First-principles data

| compound | space group | system | method | remark | result |
|---|---|---|---|---|---|
| layer of CH3CH(CH3)O adsorbed on the silicon/titanium-terminated (131) face of TiSi2 in the C54 structure (indexed with a < b < c) | - | 1.11 nm² cell | r²SCAN+rVV10//rev-vdW-DF2 | not checked against measurements | mean formation energy per adsorbate (0.9 per nm², against CH4(g), H2O(g) and H2(g)) 0.38 eV; mean formation energy per adsorbate (1.8 per nm², against CH4(g), H2O(g) and H2(g)) 0.35 eV; mean formation energy per adsorbate (2.7 per nm², against CH4(g), H2O(g) and H2(g)) 0.32 eV; mean formation energy per adsorbate (3.6 per nm², against CH4(g), H2O(g) and H2(g)) 0.48 eV; mean formation energy per adsorbate (4.5 per nm², against CH4(g), H2O(g) and H2(g)) 0.70 eV; mean formation energy per adsorbate (5.4 per nm², against CH4(g), H2O(g) and H2(g)) 0.99 eV |
| Ga(OH)2(H2O)-AsH2 + H2O2 reaction in water (Ga–As bond oxidation, cluster model of GaAs) | - | 2 further explicit waters, etchant at 1 mol/L, multistep oxidation | ωB97M-V/SMD//B3LYP-D4 | this method missed its lab check; B3LYP-D4 and ωB97M-V disagree, so the saddle may be misplaced; probably too high, as this functional overestimates saddles with a long O-O bond; the metal has fewer neighbors than in many solids, so may react far more easily than its film; the metal may hold too few waters; ωB97M-V's barriers on metals are below measured ones | Gibbs energy barrier at 25 °C (largest rise from the reactants or any minimum reached first) 110.2 kJ/mol; log10 of the Eyring rate per bond in s⁻¹ (25 °C, 1 mol/L of etchant) -6.5 |
| amorphous multicomponent oxide with In, Ga and Zn cations in a mole ratio of 5:1:3 | - | Ga atom (bonded to 4 O; 3.77 Å from the defect) at an O vacancy (charge +2; the missing O was bonded to 2 In, 1 Ga and 1 Zn; nearest metals In at 2.3 Å, In at 2.3 Å, Zn at 2.5 Å, Ga at 2.9 Å and In at 3.3 Å) | r2SCAN | such values missed their lab check; a learned potential made the glass; the structure isn't a minimum in HSE06; includes a lasting rearrangement of the glass; the sign means little, as η is near 1 | quadrupole coupling C_Q of ⁷¹Ga 17.8 MHz; field-gradient asymmetry η 0.99 |
| gas-phase ion-pair formation e⁻ + InH(OEt) → InH⁻ + OEt⁺ (rearranged) + e⁻ | - | - | r²SCAN-D4//ωB97X-D3(BJ) | not checked against measurements | thermochemical threshold energy at 0 K 7.85 eV |
| SiClI2* dissociation to SiClI* + I* on Ni-terminated δ-Ni2Si(100) (cell axes ordered b < a < c) | - | - | harmonic transition-state theory on optB88-vdW//rev-vdW-DF2 | the same calculation in rev-vdW-DF2 missed its lab check on barriers; a bond is so stretched that an adsorbate may be little more than its pieces; the path may not begin at the reactant's pose; no saddle was found on the path | log10 of the forward rate constant in s⁻¹ (200 °C) 12.0; log10 of the forward rate constant in s⁻¹ (300 °C) 12.3; log10 of the forward rate constant in s⁻¹ (400 °C) 12.5 |
| the reaction cyclo[CH2CH2CH2CHCHCH]* → chd* + H* on Si-terminated Mo3Si(110) | - | chd: 1,3-cyclohexadiene | rev-vdW-DF2 | this method missed its lab check | activation barrier from the adsorbed reactant 1.07 eV |
| free-standing (10-10) film of 3 cation layers cut from hexagonal (P-3m1) La2O3 | - | indexed on a 3.9 × 3.9 × 6.1 Å cell, bare | one-shot HSE06 on r²SCAN+rVV10 orbitals and geometries | not checked against measurements | surface energy (mean of both faces) 1.35 J/m²; energy relative to the bulk hexagonal (P-3m1) phase 669.4 meV per cation |
| pre-reaction complex of the gas-phase ligand exchange SiH3N(CH3)2 + Al(CH3)2Cl → SiH2ClN(CH3)2 + AlH(CH3)2 | - | singlet | ωB97X-D3(BJ) | - | Al-H distance (bond that the reaction forms) 3.23 Å; Al-H Mayer bond order (bond that the reaction forms) 0.00 |
| single Zn atom on free-standing monolayer 1H-TaS2 with one S of the top layer substituted by O | - | - | rev-vdW-DF2 | not checked against measurements | barrier to pass through the sheet from where it lands (from above) 2.98 eV; barrier to pass through the sheet from where it lands (from below) 3.20 eV |
| aqueous [Ce(C6H5O2)(H2O)7]²⁺ | - | capped square antiprismatic, doublet, ligand bound by 1 phenolic O and 1 phenolic OH, protonated at coordinated phenolic O; ligand, in any protonation state: catecholate | B3LYP-D4/C-PCM with no outer waters | - | bond length from Ce to the ligand's phenolic O 2.320 Å; bond length from Ce to the ligand's phenolic OH 2.675 Å; shortest bond length from Ce to water 2.600 Å; longest bond length from Ce to water 2.716 Å |
| Na–Sc pair (neutral atoms, isolated) | - | lowest electronic state found, spin-unrestricted | scalar-relativistic CCSD(T) | unlike r2SCAN's | net number of unpaired spins (0.125 Å apart) 0.00; net number of unpaired spins (0.15 Å apart) 0.00; net number of unpaired spins (0.2 Å apart) 2; net number of unpaired spins (1 Å apart) 2; net number of unpaired spins (1.1 Å apart) 2; net number of unpaired spins (1.2 Å apart) 2 |
| a bilayer of α-In2Se3 (fourfold side up) on α-In2Se3 (fourfold side down) midway between AbBcA BaCcB and AbBcA CbAaC stacking | - | at +2% biaxial strain, sites lettered from the bottom, anions in capitals | rev-vdW-DF2 | not checked against measurements; sensitive to the choice of valence shells | energy relative to AbBcA BaCcB stacking 27.38 meV per unit cell; interlayer spacing between the facing atomic planes 3.026 Å |
| W | Im-3m | unsupported 4.04-nm-thick nanosheet with (110) faces, made, 18 atomic layers, 300 K, current along [001] | r2SCAN | not checked against measurements | ballistic conductance per width 47.8 G₀/nm; ballistic conductance per cross-sectional area 0.918 ×10¹⁵ S/m²; ratio to the bulk's ballistic conductance per area 1.05; ratio to the bulk's conductivity (at the same constant relaxation time) 0.959 |
| amorphous Al2O3 with 7.2 OH per 100 Å² of surface | - | reaction pyrrole → NC4H4* + H* (by N-H scission), 1.11 nm² cell | r²SCAN+rVV10 | one patch of a glass that a learned potential made; the slab has a lower form | H-O distance at the transition state (a bond that the reaction forms) 1.04 Å; N-Al distance at the transition state (a bond that the reaction forms) 2.50 Å; N-H distance at the transition state (a bond that the reaction breaks) 1.58 Å; lower bound on the transition state's imaginary frequency 65 cm-1 |
| bare Ru(0001) versus dried amorphous SiO2, with strained, exposed Si and 1.4 free OH per nm² | - | initial uptake of tricarbonyl(trimethylenemethane)ruthenium after the inhibitor aniline (100 Pa; a layer with a one-molecule gap in each cell wherever it stays), precursor at 10 Pa | transition-state theory on r²SCAN+rVV10 (no better than guessing on published processes) | this method missed its lab check on sticking probabilities; first steps on ideal surfaces, not a film's selectivity; one patch of a glass that a learned potential made; the limits are for a further step that takes 1 s or no time; the slab has a lower form; this approach missed its lab check on selectivity; uptake on Ru(0001) may be too high | lower limit of log10 of the uptake rate on Ru(0001) over that on dried SiO2 (350 °C) 7.2; upper limit of log10 of the uptake rate on Ru(0001) over that on dried SiO2 (350 °C) 11.8 |
| α-AlF3(01-12) at its sixfold site | - | reaction Al* + 3 F* → Al vacancy + AlF3(g) at a top Al atom (originally bonded to 6 F), 1.92 nm² cell | r²SCAN+rVV10 | not checked against measurements | desorption energy of the etch product 5.76 eV |
| AlSb | - | C_{Sb} defect, in the growth that favours it most, with chemical potentials relative to the elements of 0 eV for C and -0.09 eV for Sb | r²SCAN+rVV10 with HSE06 band edges | the defect may not keep this charge in a larger cell; not checked against measurements | formation energy with Fermi level at valence band top (charge -2) 4.57 eV |
| a-InZnO (In:Zn = 1:3) | - | O atom (bonded to 1 In and 4 Zn; to 1 In and 3 Zn without the defect; 3.38 Å from the defect) at an O vacancy holding one H (charge -1; as H on metal; the missing O was bonded to 1 In and 3 Zn; nearest metals Zn at 1.9 Å, Zn at 2.0 Å, Zn at 2.1 Å, In at 2.1 Å and Zn at 3.0 Å) | r2SCAN | not checked against measurements; a learned potential made the glass; it may ionize in a larger cell; metals trap two of the electrons, and in HSE06 such forms are almost never as stable as charge +1; without the cell's charged background, about 0.2 eV higher per unit of positive charge; with the core hole its sign may differ | initial-state O 1s binding-energy shift (relative to its element's mean in the defect-free film) 0.45 eV; initial-state O 1s binding-energy shift (relative to the same atom without the defect) 0.27 eV |
| a-InZnO (In:Zn = 1:2) | - | O atom (bonded to 2 In and 1 Zn; 3.99 Å from the defect) at an O vacancy holding one H (charge -1; as H on metal; the missing O was bonded to 2 In and 2 Zn; nearest metals Zn at 1.9 Å, Zn at 2.0 Å, In at 2.2 Å, In at 2.4 Å and Zn at 3.3 Å) | HSE06 on r²SCAN geometries | such values missed their lab check; a learned potential made the glass; it may ionize in a larger cell; metals trap two of the electrons, and in HSE06 such forms are almost never as stable as charge +1; the sign means little, as η is near 1 | quadrupole coupling C_Q of ¹⁷O 2.28 MHz |
| a-InGaZnO4 | - | In atom (neighbours O at 1.99, 2.04, 2.06 and 2.14 Å; nearest metal Zn at 3.09 Å; 2.47 Å from the defect) at an O vacancy (charge +2; the missing O was bonded to 2 In and 1 Ga; nearest metals In at 2.3 Å, In at 2.5 Å, Ga at 3.0 Å, In at 3.2 Å and Ga at 3.4 Å) | LAK ΔSCF on r²SCAN geometries | not checked against measurements; a learned potential made the glass; without the cell's charged background, about 0.2 eV higher per unit of positive charge | core-level In 3d binding-energy shift (relative to its element's mean in the defect-free film) 0.71 eV |
| gas-phase ion-pair formation e⁻ + GeH3(OSiMe3) → GeH3⁻ + OSiMe3⁺ (rearranged) + e⁻ | - | - | B2GP-PLYP-D3(BJ)//ωB97X-D3(BJ) | not checked against measurements | thermochemical threshold energy at 0 K 8.92 eV |
| loss of one H atom from adsorbed CH2CHCH2 to the Ni/Si-terminated NiSi(111) surface, leaving CH2CHCH* and H* | - | - | harmonic transition-state theory on RPBE//rev-vdW-DF2 | the barrier may be too low, as DFT didn't follow the whole path | log10 of the forward rate constant in s⁻¹ (200 °C) 0.3; log10 of the forward rate constant in s⁻¹ (300 °C) 2.6; log10 of the forward rate constant in s⁻¹ (400 °C) 4.2; log10 of the backward rate constant in s⁻¹ (300 °C, per site at unit coverages) 4.3 |
| Pca2₁ ZrO2 with 6.25% Y on cation sites and 3.12% F on anion sites | - | stress-free, one quasi-random Zr30Y2O62F2 cell, uniform polarization reversal with the polar and spacer layers swapping roles | LDA | not checked against measurements | switching barrier 55.6 meV per formula unit; energy of the reversed state relative to the start, with the dopants left in place 36.8 meV per formula unit; spontaneous polarization (half the charge switched along c) 53.2 μC/cm² |
| bare Ru(0001) | - | tricarbonyl(1,3-cyclohexadiene)ruthenium adsorbed on a full inhibitor layer of butylphosphonic acid (bound by BuPO3H2 → PC4H10O3* + ½ H2; 5.7 per nm²), 1.57 nm² cell | optB88-vdW//r²SCAN+rVV10 | not checked against measurements; the reference layer relaxed to a lower form | molecular adsorption energy (negative if bound) -0.64 eV |